## Li2SrO2 (P-3m1)
r²SCAN results
cell volume per atom: 11.9 Å^3/atom

## BaSnI (P-3m1)
r2SCAN+rVV10 results
cell volume per atom: 42.3 Å^3/atom

## orthorhombic CsBi<sub>2</sub>F<sub>7</sub> (Pmmn), ISPIN = 1
r²SCAN results
density: 5.91 g/cm^3
cohesive energy (E<sub>coh</sub>): 3.84 eV per atom

## tetragonal KAg<sub>2</sub>SbS<sub>4</sub> (I-42m)
r²SCAN results
net magnetic moment μ: 0.00 μ_B/atom

## MOF-74(Zn) with 3 out of 6 Zn atoms replaced by Mn and F on the aromatic rings
r2SCAN-D4 results
magnitude of the PH<sub>3</sub> adsorption energy: 71.8 kJ mol⁻¹
density: 1.29 g/cm^3
largest cavity diameter (LCD): 11.5 angstrom
largest free sphere diameter: 10 angstrom

## Si: the Si(001) surface with 2 P and 2 H added, structure 0d8880
Our DFT code (PBEsol) results
energy relative to the initial configuration: -2.99 eV

## Si with 5% Ge, doped with 10^15.4 cm⁻³ In, grown at 700 °C
VASP (PBEsol) results
remark: an upper limit
decimal logarithm of the compensation charge density in cm⁻³: 12

## GaSe grown at 800 °C (anion share 1) with Ag at a doping level of 10^17.55 cm⁻³
VASP (PBEsol) results
remark: in holes, at the solubility limit
log10 of the doping limit in cm⁻³: 4.981